r2SCAN+rVV10 run on F₂Ge₂S₃ (space group C222₁, no. 20) finished: volumetric mass density = 2.96 g cm⁻³, signed distance to the hull of all other phases (positive above) = 34 meV/atom, cohesive energy E_c = 3.88 eV/atom
PBEsol run on chalcopyrite zinc tin nitride (space group I4̄2d, no. 122) finished: volumetric mass density = 6.58 g cm⁻³, signed distance to the hull of all other phases (positive above) = 6 meV/atom, DOS at E_F = 0.00 per eV per atom
r²SCAN run on La₂NbO₄ (space group Cm, no. 8) finished: volumetric mass density = 6.61 g cm⁻³, signed distance to the hull of all other phases (positive above) = 99 meV/atom, DOS at E_F = 0.11 per eV per atom
r2SCAN+U run on AgCaCoF₆ (space group Pca2₁, no. 29) finished: volumetric mass density = 4.59 g cm⁻³, signed distance to the hull of all other phases (positive above) = 17 meV/atom
r²SCAN run on N₃PtV₄ (space group P6₃/mmc, no. 194), NSP calculation finished: volumetric mass density = 9.20 g cm⁻³, cohesive energy E_c = 5.87 eV/atom, DOS at E_F = 0.746 per eV per atom
r²SCAN run on Ga₃InO₆ (space group P2₁/c, no. 14) finished: volumetric mass density = 6.12 g cm⁻³, signed distance to the hull of all other phases (positive above) = 20 meV/atom, cohesive energy E_c = 4.80 eV/atom
r²SCAN run on C15 LaRu₂ finished: volumetric mass density = 10.01 g cm⁻³, cohesive energy E_c = 5.61 eV/atom, DOS at E_F = 0.963 per eV per atom
r²SCAN run on GaKSe₂ (space group Cmc2₁, no. 36), NSP calculation finished: volumetric mass density = 3.03 g cm⁻³, cohesive energy E_c = 3.21 eV/atom